## V₅Cu (Cmmm, #65)
DFT (PBEsol) results
volume: 12.7 A^3/atom

## NaCaLuH₆ (P6̄, #174), at 5 GPa
HSE06 hybrid DFT results
volume: 10.0 A^3/atom

## Fe₄PdPt₃ (C222, #21)
DFT (PBEsol) results
volume: 13.4 A^3/atom

## AlB₃Sb₃As (Cm, #8)
PET-OMat-S (machine-learned potential) results
volume: 19.7 A^3/atom